compound; symmetry; method; result
NbV5Fe6; Cmmm; r²SCAN; "plasma frequency 4.11 eV; RMS Fermi velocity 3.19 ×10⁵ m/s; ρ·λ 10.1 ×10⁻¹⁶ Ω m²; smallest intraband plasma frequency 3.99 eV; largest principal value of ωp 4.33 eV; product of bulk resistivity and mean free path (ρ0λ) along the optimal axis 9.45 ×10⁻¹⁶ Ω m²"
YFeBC; P4/nmm; HSE; calculated electronic band gap 0.00 eV
monoclinic PuYRb2Te4; #10; r2SCAN+rVV10 shifted to the HSE06 gap; "refractive index at 589 nm nearly normal to the ab plane 2.40; refractive index for 589 nm light polarised parallel to the b-axis 2.66; RI at 589 nm (vibration direction 4° from a) 2.70"
CrPd3Au4; Immm; r²SCAN; "elastic stiffness constant C11 201 GPa; elastic stiffness constant C12 145 GPa; elastic stiffness constant C13 137 GPa; elastic stiffness constant C22 199 GPa; elastic stiffness constant C23 137 GPa; elastic stiffness constant C33 200 GPa"
trigonal Be8PtV3; #156; r²SCAN; "absorption cross section per unit volume of a small sphere in water from 400 to 700 nm 11 μm²/μm³; absorption cross section per unit volume of a small sphere in water from 700 to 1350 nm 3.9 μm²/μm³"
tetragonal CoSr2H5; #107; r2SCAN + spin-orbit coupling; "spin splitting ΔEVB 3 meV; spin splitting ΔCB 13 meV"
cubic Cr2MnTe4; #227; r2SCAN+rVV10; "Bader partial charge averaged over Mn sites 0.95 e; Bader partial charge averaged over Cr sites 1.04 e; Bader partial charge averaged over Te sites -0.76 e"
monoclinic C8H7NO6; #11; r2SCAN+rVV10; splitting of the top two valence bands 0.00 eV